First-principles data

MgZn2O3 [I-4m2, no. 119], (110)-plane biaxial strain: -2.25%; DFT (r2SCAN); directionally averaged lattice thermal conductivity κ_L at 300 K 33.35 W/(m K); κ_L (⊥ c, 300 K) 37.45 W/(m K); mean κ_lat of the monoisotopic crystal at T = 300 K 36.09 W/(m K)
Ti3Si [Pm-3n]; DFT-LDA; density of states within about 0.2 eV of the Fermi energy 1.420 states/eV per atom
RhCo2Al3 [P4/mmm, no. 123]; hybrid DFT (HSE06); density of states within about 0.4 eV of the Fermi energy 0.241 states/eV per atom; spin polarization near the Fermi level 15.58 %; maximum local spin moment 0.850 μB
Mg2ZnCd3S2Se4 [P1, no. 1]; DFT (PBEsol); longitudinal acoustic velocity (polycrystalline average) 4.136 km s⁻¹; transverse sound velocity v_t of the polycrystalline aggregate 1.942 km s⁻¹; elastic Debye temperature θ_D 221.9 K
Al3AsSb2 [I-4m2, no. 119], -3% uniaxial strain parallel to [001]; DFT (PBEsol) (remark: without LO-TO splitting); highest optical phonon frequency at Γ 347 1/cm
InGa3Sb3As [Pmm2, no. 25]; SevenNet-0 (machine-learned potential); volume per atom 30 Å³/atom
LiCuAl2Te4 [I-4]; r²SCAN+D4 (remark: doubtful); electron band mass 0.20 m_e
CuAg8 [I4/mmm, no. 139]; DFT (r2SCAN) (remark: doubtful: the k-mesh, or the interpolation on it, may be too coarse); cell parameter a 8.594 Å; lattice parameter c 4.063 Å